Formula & Symmetry & Theory & Result \\
\hline
HfNbP & Pnma, #62 & r2SCAN & plasma frequency 3.40 eV; rms Fermi velocity 4.03 ×10⁵ m/s; resistivity times mean free path 18.6 ×10⁻¹⁶ Ω m²; lowest plasma frequency 2.95 eV; highest plasma frequency 3.62 eV; resistivity times mean free path along best axis 16.3 ×10⁻¹⁶ Ω m² \\
Mn$_{11}$Si$_5$ & Pm$\bar{3}$m, #221 & r2SCAN & plasma frequency 2.27 eV; rms Fermi velocity 2.04 ×10⁵ m/s; resistivity times mean free path 21.5 ×10⁻¹⁶ Ω m²; spin polarisation of current 100 % \\
AuPt$_4$Si$_3$Y$_2$ & P$\bar{4}$m2, #115 & r2SCAN & plasma frequency 4.50 eV; rms Fermi velocity 4.90 ×10⁵ m/s; resistivity times mean free path 12.4 ×10⁻¹⁶ Ω m²; lowest plasma frequency 3.53 eV; highest plasma frequency 4.91 eV; resistivity times mean free path along best axis 10.4 ×10⁻¹⁶ Ω m² \\
Cu$_8$LaSc$_3$ & P3m1, #156 & r2SCAN & plasma frequency 3.39 eV; rms Fermi velocity 3.25 ×10⁵ m/s; resistivity times mean free path 14.6 ×10⁻¹⁶ Ω m²; lowest plasma frequency 2.33 eV; highest plasma frequency 3.81 eV; resistivity times mean free path along best axis 11.8 ×10⁻¹⁶ Ω m² \\
IrNi$_{14}$Sn & Amm2, #38 & r2SCAN & plasma frequency 3.86 eV; rms Fermi velocity 2.40 ×10⁵ m/s; resistivity times mean free path 10.7 ×10⁻¹⁶ Ω m²; lowest plasma frequency 3.59 eV; highest plasma frequency 4.29 eV; resistivity times mean free path along best axis 9.35 ×10⁻¹⁶ Ω m² \\
Al$_4$In$_3$MgSr$_2$ & P$\bar{4}$m2, #115 & r2SCAN & plasma frequency 3.75 eV; rms Fermi velocity 8.06 ×10⁵ m/s; resistivity times mean free path 29.7 ×10⁻¹⁶ Ω m²; lowest plasma frequency 1.67 eV; highest plasma frequency 4.43 eV; resistivity times mean free path along best axis 21.6 ×10⁻¹⁶ Ω m² \\
Nb4VRu5 & P4/mmm & r2SCAN & plasma frequency 4.87 eV; rms Fermi velocity 3.79 ×10⁵ m/s; resistivity times mean free path 8.95 ×10⁻¹⁶ Ω m²; lowest plasma frequency 3.38 eV; highest plasma frequency 5.47 eV; resistivity times mean free path along best axis 7.42 ×10⁻¹⁶ Ω m² \\
Ir$_3$PtSi$_4$Y$_2$ & P$\bar{4}$m2, #115 & r2SCAN & plasma frequency 4.08 eV; rms Fermi velocity 5.67 ×10⁵ m/s; resistivity times mean free path 17.1 ×10⁻¹⁶ Ω m²; lowest plasma frequency 2.41 eV; highest plasma frequency 4.70 eV; resistivity times mean free path along best axis 12.9 ×10⁻¹⁶ Ω m² \\
C$_2$CaKO$_6$ & C2/c, #15 & r2SCAN & plasma frequency 0.82 eV; rms Fermi velocity 1.00 ×10⁵ m/s; resistivity times mean free path 79.7 ×10⁻¹⁶ Ω m²; lowest plasma frequency 0.40 eV; highest plasma frequency 1.07 eV; resistivity times mean free path along best axis 49.4 ×10⁻¹⁶ Ω m² \\
Au$_{14}$CuPt & Amm2, #38 & r2SCAN & plasma frequency 6.72 eV; rms Fermi velocity 10.3 ×10⁵ m/s; resistivity times mean free path 11.9 ×10⁻¹⁶ Ω m²; lowest plasma frequency 6.31 eV; highest plasma frequency 7.25 eV; resistivity times mean free path along best axis 10.3 ×10⁻¹⁶ Ω m² \\
CaMg$_{11}$Rh & C2/m, #12 & r2SCAN & plasma frequency 4.31 eV; rms Fermi velocity 5.65 ×10⁵ m/s; resistivity times mean free path 16.4 ×10⁻¹⁶ Ω m²; lowest plasma frequency 4.02 eV; highest plasma frequency 4.53 eV; resistivity times mean free path along best axis 15.3 ×10⁻¹⁶ Ω m² \\
Ta4NiAl & P4/mcc & r2SCAN & plasma frequency 2.25 eV; rms Fermi velocity 2.03 ×10⁵ m/s; resistivity times mean free path 25.0 ×10⁻¹⁶ Ω m²; lowest plasma frequency 1.91 eV; highest plasma frequency 2.80 eV; resistivity times mean free path along best axis 20.3 ×10⁻¹⁶ Ω m² \\